Simulation summary

formula & symmetry & system & theory & remark & result \\
\hline
TiMo$_{3}$Se$_{7}$Te & P1 & - & r²SCAN+rVV10+SOC & - & near-Fermi-level density of states (DOS, window half-width ≈ 0.4 eV) 0.368 states/eV per atom \\
HfZr$_{4}$TiN$_{6}$ & Pm & B$_{N}$ (next to 2 Ti and 4 Zr), 1-in-12 replacement & DFT (PBEsol) & - & near-Fermi-level density of states (DOS, window half-width ≈ 0.4 eV) 0.325 states/eV per atom \\
Hf3Rh2NiGa3 & P-62m & (10-10) surface, 6.1 Å film & HSE06 hybrid DFT & doubtful & near-Fermi-level density of states (DOS, window half-width ≈ 0.2 eV) 0.635 states/eV per atom \\
Ti3Ru2Fe & P4/mmm & Mn substituting for Ru, 25% Mn & r2SCAN meta-GGA & doubtful: the average over energy may be far from the value at the Fermi level itself, and can even change the other way & near-Fermi-level density of states (DOS, window half-width ≈ 0.4 eV) 0.358 states/eV per atom \\